Crystal & Space group & System & Theory & Remark & Work function [eV] & measured \\
\hline
Nb$_2$Co & - & (101)-oriented film, approximately 10 Å thick & BLYP & - & 3.32 & - \\
CaLa & - & (110)-oriented film, around 10 Å thick, {100} surface in the parent cubic setting, substitutional Ba on the outermost Ca sites & GGA-PBEsol & - & 2.53 & - \\
β-BiFeO3 & Pnma & (001) surface, 10.7 Å film & GGA-PBEsol & not the ground state & 4.07 & BiFeO3 (R3c): work function 4.8 eV \\
Nb2WMo2S10 & - & Re substituting for Mo (site 2 of 2) in a sheet, 1 in 4 & r²SCAN & - & 5.98 & - \\
BaRh2Zn2 & I4/mmm & (100) surface, 6.7 Å film & r²SCAN & - & 3.56 & - \\
Rh$_2$Cu$_5$ & C2/c, No. 15 & (110) face, 8.3 Å thick & GGA-PBEsol & - & 4.90 & - \\
Ta2MoFe & Fm-3m & (110) surface, 6.6 Å film & GGA-PBEsol & doubtful & 4.72 & - \\
Sr3Pd2Sn3 & C2/m & (010) surface, 9.3 Å film & HSE12s & - & 2.81 & - \\
YAg8 & I4/mmm & (110) surface, 6.2 Å film & GGA-PBEsol & - & 4.39 & - \\
ZrCrAlC & P-6m2 & (11-20) surface, 4.6 Å film & r²SCAN & - & 3.31 & - \\
V$_2$MoPd & P4/mmm, No. 123 & (110) face, 10.8 Å thick & vdW-DF3-opt2 & - & 4.82 & - \\
Fe$_3$Al$_2$ & Fdd2, No. 43 & (010) face, 9.2 Å thick & GGA-PBEsol & - & 4.46 & - \\
Hf$_2$VC$_3$ & P$\bar{3}$m1, No. 164 & (10$\bar{1}$0) face, 8.2 Å thick & r²SCAN & - & 3.30 & - \\
Ca$_4$YSe$_5$ & I4/mmm, No. 139 & (110) face, 11.6 Å thick & HSE06 & - & 2.18 & - \\
Mo2Pd3 & I4/mmm & (110) surface, 5.8 Å film & GGA-PBEsol & - & 4.70 & - \\
WV$_2$IrO$_8$ & Imm2, No. 44 & (010) face, 9.9 Å thick & vdW-DF-C09 & - & 5.12 & - \\